{"compound": "LiInSb2 (lithium indium antimonide)", "space_group": "P-42_1m", "method": "DFT-r2SCAN", "formation enthalpy [eV/atom]": -0.29}
{"compound": "Cs4RbSiBiAs2", "space_group": "P2_1/m", "method": "DFT-r2SCAN", "formation enthalpy [eV/atom]": -0.53}
{"compound": "YTiN2 (yttrium titanium nitride)", "space_group": "R-3m", "method": "DFT-r2SCAN", "formation enthalpy [eV/atom]": -1.83}
{"compound": "Lu3HfN4 (lutetium hafnium nitride)", "space_group": "Cmmm", "method": "DFT-r2SCAN", "formation enthalpy [eV/atom]": -2.07}